Calculated properties

Crystal; Method; Shortest distance to an Ru atom at the bottom of the step [Å]; Bader partial charge at the base of the step [e]; Absolute Hirshfeld spin moment at the foot of the step [μB]
isolated Au adatom at the B-type step (triangular microfacet) on Ru(0001); PBEsol; 2.68; -0.33; 0.00